Calculated properties

Formula; Symmetry; Case; Method; Remark; net magnetic moment μ [μB per atom]
NiVO4; C2/m; -; DFT-HSE06; -; 0.17
VIrAl2; Fm-3m; -; PBEsol+SOC; -; 0.65
PdMn; P4/mmm; -; BEEF-vdW; not the ground state; 2.19
Co₅Mo(10-10) surface; P-62m; 7.5 Å film; DFT (LDA); -; 0.81
HoOH; F-43m; -; DFT-r2SCAN; -; 1.33
PtNiFe₆N₂; Fm-3m; -; TM; -; 1.64
CuPd₂Fe; -; film with its surfaces parallel to the (100) planes, about 8 Å thick ({110} on the underlying tetragonal axes); DFT (LDA); -; 0.95
Al₂Ni₅Mn; I4/mmm; -; DFT (LDA); -; 0.50
GaPu₃; Pm-3m; -; DFT-r2SCAN; not the ground state; 4.29
CoAuF₆; P-1; -; TASK; -; 0.50
V₂TiHfSe₈; C2/m; 2D slab, 1 layer; r²SCAN+D3(BJ); -; 0.20
vanadyl difluoride; Imm2; 2D slab, 2 layers; r²SCAN+D3(BJ); -; 0.25
Cu₂Pt₃Fe(0 1 0) surface; Cmmm; 11.7 Å film; DFT-HSE06; -; 0.75
Co₂FeB; -; film with its surfaces parallel to the (010) planes, about 10 Å thick, with Pd for the outermost Co; DFT-HSE06; -; 1.24
Zn₂Fe(0 0 1) surface; Cmcm; 8.4 Å film; HISS; -; 0.98
CoMg₄(0 0 1) surface; C2/c; 15.6 Å film; DFT-HSE06; -; 0.28